| formula | symmetry | method | bulk modulus B0 [GPa] |
|---|---|---|---|
| ordered Mg0.5Hg0.5O | C2/c | MACE-MPA-0 (machine-learned potential) | 91 |